[r2SCAN] As2K3Na6P [Immm]: mean distance from As to its 8 nearest neighbours = 3.170 Å